Computed values

Cu$_{5}$In in P2/m, #10 / MACE-MPA-0 (machine-learned potential) / atomic volume 13.6 Å³ per atom
LaGaF$_{6}$ in Fm$\bar{3}$m, #225 / BLYP / atomic volume 19.8 Å³ per atom
CsK$_{2}$TlCl$_{4}$ in P2/m, #10, +2.4% equibiaxial strain in (001) / MACE-MPA-0 (machine-learned potential) / atomic volume 36.8 Å³ per atom
W2MoGeC4 in P3m1 / PET-OMat-S (machine-learned potential) / atomic volume 12.8 Å³ per atom